1. copper germanium sulphide (Cu2GeS3) in Imm2, substitutional Br on the S site (next to 2 Cu and 2 Ge), 1 in 15: r2SCAN electronic density of states near the Fermi level (within about 0.4 eV) 0.187 states/eV per atom